BiMgPSn (space group I2_12_12_1, No. 24) / PET-OMat-S (machine-learned potential) / formation energy: -0.11 eV/atom
Al2CuNiRu2 (space group P4mm, No. 99), P = 5 GPa / DFT-LDA / electronic DOS in a window of about ±0.4 eV centered on the Fermi energy: 0.830 states/eV per atom
VWIr10 (space group Imm2) / PET-OMat-S (machine-learned potential) / formation energy: -0.24 eV/atom
Ag3BGa2O12Zn6 (space group I222, No. 23), under biaxial strain of +0.75% in the (010) plane / CHGNet 0.3.0 (machine-learned potential) / E_strained − E_unstrained: 0.395 meV atom⁻¹ / average in-plane normal stress (+ tensile, − compressive): 0.671 GPa
AsO3Sc (space group R3m, No. 160) / MACE-MPA-0 (machine-learned potential) / mean atomic volume: 15.2 Å³ per atom
Pb2Hf2ZrO8 (space group C2/m), at 20 GPa / WC / electron effective mass: 1.10 m_e
YOCl (space group R-3m) / MS-B86bl / electron effective mass: 1.25 m_e
Ni2Pd9Se (space group P4/mmm, No. 123), lattice fixed to that of Pd9Ni2Te / DFT (PBEsol) / average distance from each atom to its closest neighbor: 2.698 Å / average distance from the Se site to its 12 nearest neighbors: 2.800 Å
Cl2H4K3Rb3 (space group C2, No. 5) / HSE06 hybrid DFT / formation energy: -0.81 eV/atom
Ca2O3Zn (space group P-3m1, No. 164) / DFT-LDA / electron effective mass: 0.38 m_e
NiSi3Zr2 (space group P6_3/mmc, No. 194) / PBEsol+DMFT / computed Eg: 0.00 eV
Fe7Ga3 (space group C2/m, No. 12) / r2SCAN+rVV10 / formation energy: -0.12 eV/atom